Calculated properties

Os2O2BrCl3 in C2 by MACE-MPA-0 (machine-learned potential) (remark: doubtful: it includes the strain energy of another functional's geometry) → OsOCl2–OsOBr2 mixing energy (Immm endmembers as reference) -3.712 meV atom⁻¹